Nb2CSb in P6_3/mmc, wavelength: 633, thickness: 10 by DFT (r2SCAN) -> CIE 1976 a,b chroma 5, solar absorptance of a flat surface 40 %, visible light transmittance of a film 10 nm thick 22 %, photon-energy span of the hyperbolic band 0.00 eV, reflectance contrast between polarisations at 633 nm 15 points
TiNb2C in I4/mmm, wavelength: 450, thickness: 10 by DFT-PBE -> CIE 1976 a,b chroma 3, solar absorptance of a flat surface 41 %, visible light transmittance of a film 10 nm thick 21 %, photon-energy span of the hyperbolic band 0.00 eV, reflectance contrast between polarisations at 450 nm 1 points
MgPd2Al in Fm-3m, wavelength: 633, thickness: 10 by DFT-PBEsol -> CIE 1976 a,b chroma 30, solar absorptance of a flat surface 26 %, luminous transmittance T_lum at a film thickness of 10 nm 59 %, photon-energy span of the hyperbolic band 0.00 eV
Li5Hg2Bi5 in P4mm, wavelength: 633, thickness: 10 by DFT-PBE -> CIE 1976 a,b chroma 4, solar absorptance of a flat surface 24 %, visible light transmittance of a film 10 nm thick 38 %, photon-energy span of the hyperbolic band 0.00 eV, reflectance contrast between polarisations at 633 nm 48 points
Mg4Cd2In2Te in I4/mmm, wavelength: 800, thickness: 10 by DFT-PBE -> CIE 1976 a,b chroma 3, solar absorptance of a flat surface 15 %, visible light transmittance of a film 10 nm thick 24 %, photon-energy span of the hyperbolic band 0.00 eV, reflectance contrast between polarisations at 800 nm 0 points
ZrGeSb in Pnma, wavelength: 633, thickness: 10 by DFT-PBEsol -> CIE 1976 a,b chroma 4, solar absorptance of a flat surface 49 %, luminous transmittance T_lum at a film thickness of 10 nm 19 %, photon-energy span of the hyperbolic band 0.00 eV
Mg3HfPd4 in Im-3m, wavelength: 633, thickness: 10 by DFT-PBEsol -> CIE 1976 a,b chroma 5, solar absorptance of a flat surface 35 %, visible light transmittance of a film 10 nm thick 34 %, photon-energy span of the hyperbolic band 0.00 eV, reflectance contrast between polarisations at 633 nm 0 points, average C_abs/V of a small sphere in water (λ = 400–700 nm) 22.9 μm² per μm³
NaCu2Se2 in P4_2/m, wavelength: 633, thickness: 10 by DFT (r2SCAN) -> CIE 1976 a,b chroma 3, solar absorptance of a flat surface 69 %, visible light transmittance of a film 10 nm thick 72 %, photon-energy span of the hyperbolic band 0.68 eV, reflectance contrast between polarisations at 633 nm 3 points
ZrReBe in Pnma, wavelength: 450, thickness: 10 by DFT-PBEsol -> CIE 1976 a,b chroma 3, solar absorptance of a flat surface 39 %, visible light transmittance of a film 10 nm thick 14 %, photon-energy span of the hyperbolic band 0.00 eV, reflectance contrast between polarisations at 450 nm 10 points
4Hb-tantalum diselenide, wavelength: 633, thickness: 200 by DFT (r2SCAN) -> CIE 1976 a,b chroma 8, solar absorptance of a flat surface 66 %, visible light transmittance of a film 200 nm thick 1 %, photon-energy span of the hyperbolic band 0.28 eV, reflectance contrast between polarisations at 633 nm 3 points
PtGaSi in Pnma, wavelength: 633, thickness: 10 by DFT-PBE -> CIE 1976 a,b chroma 4, solar absorptance of a flat surface 35 %, visible light transmittance of a film 10 nm thick 34 %, photon-energy span of the hyperbolic band 0.00 eV, reflectance contrast between polarisations at 633 nm 4 points
Mg4AlB in P6/mmm, wavelength: 250, thickness: 10 by DFT-PBE -> CIE 1976 a,b chroma 1, solar absorptance of a flat surface 21 %, visible light transmittance of a film 10 nm thick 23 %, photon-energy span of the hyperbolic band 0.00 eV, reflectance contrast between polarisations at 250 nm 4 points
Hg3Ge in R-3m, wavelength: 633, thickness: 10 by DFT-PBE -> CIE 1976 a,b chroma 1, solar absorptance of a flat surface 50 %, visible light transmittance of a film 10 nm thick 64 %, photon-energy span of the hyperbolic band 1.58 eV, reflectance contrast between polarisations at 633 nm 69 points
Zr2InC MAX phase in P63/mmc, wavelength: 450, thickness: 10 by DFT-PBEsol -> CIE 1976 a,b chroma 5, solar absorptance of a flat surface 48 %, visible light transmittance of a film 10 nm thick 23 %, photon-energy span of the hyperbolic band 0.00 eV, reflectance contrast between polarisations at 450 nm 7 points
LiPd2H in P-3m1, wavelength: 633, thickness: 10 by DFT (r2SCAN) -> CIE 1976 a,b chroma 3, solar absorptance of a flat surface 38 %, visible light transmittance of a film 10 nm thick 38 %, photon-energy span of the hyperbolic band 0.00 eV, reflectance contrast between polarisations at 633 nm 11 points
SrInN in P4/nmm, wavelength: 633, thickness: 10 by r²SCAN+rVV10 -> CIE 1976 a,b chroma 9, solar absorptance of a flat surface 54 %, visible light transmittance of a film 10 nm thick 57 %, photon-energy span of the hyperbolic band 0.67 eV, reflectance contrast between polarisations at 633 nm 4 points
TiRh7 in Fm-3m, wavelength: 800, thickness: 10 by DFT-PBEsol -> CIE 1976 a,b chroma 3, solar absorptance of a flat surface 22 %, luminous transmittance T_lum at a film thickness of 10 nm 11 %, photon-energy span of the hyperbolic band 0.00 eV
Y2Zn2In in P4/mbm, wavelength: 300, thickness: 10 by DFT-PBE -> CIE 1976 a,b chroma 2, solar absorptance of a flat surface 40 %, luminous transmittance T_lum at a film thickness of 10 nm 29 %, photon-energy span of the hyperbolic band 0.00 eV
Pd2Cu2Zn3Sn2 in R-3m, wavelength: 800, thickness: 10 by DFT-PBEsol -> CIE 1976 a,b chroma 7, solar absorptance of a flat surface 31 %, visible light transmittance of a film 10 nm thick 24 %, photon-energy span of the hyperbolic band 0.00 eV, reflectance contrast between polarisations at 800 nm 18 points
Bi2Ti2Po2S3 in P-6m2, wavelength: 633, thickness: 10 by DFT (r2SCAN) -> CIE 1976 a,b chroma 15, solar absorptance of a flat surface 28 %, visible light transmittance of a film 10 nm thick 42 %, photon-energy span of the hyperbolic band 0.19 eV, reflectance contrast between polarisations at 633 nm 44 points
Ti2VAu in P4_2/mmc, wavelength: 633, thickness: 10 by DFT (r2SCAN) -> CIE 1976 a,b chroma 7, solar absorptance of a flat surface 33 %, visible light transmittance of a film 10 nm thick 18 %, photon-energy span of the hyperbolic band 0.00 eV, reflectance contrast between polarisations at 633 nm 9 points, average C_abs/V of a small sphere in water (λ = 400–700 nm) 14.7 μm² per μm³
Mg2PtCu in Fm-3m, wavelength: 532, thickness: 10 by DFT-PBEsol -> CIE 1976 a,b chroma 4, solar absorptance of a flat surface 22 %, visible light transmittance of a film 10 nm thick 29 %, photon-energy span of the hyperbolic band 0.00 eV, reflectance contrast between polarisations at 532 nm 0 points
BaPtP in P-6m2, wavelength: 633, thickness: 10 by DFT-PBEsol -> CIE 1976 a,b chroma 26, solar absorptance of a flat surface 47 %, visible light transmittance of a film 10 nm thick 57 %, photon-energy span of the hyperbolic band 0.61 eV, reflectance contrast between polarisations at 633 nm 46 points
YZrNbN3 in P3m1, wavelength: 633, thickness: 10 by DFT-PBEsol -> CIE 1976 a,b chroma 22, solar absorptance of a flat surface 32 %, luminous transmittance T_lum at a film thickness of 10 nm 46 %, photon-energy span of the hyperbolic band 0.18 eV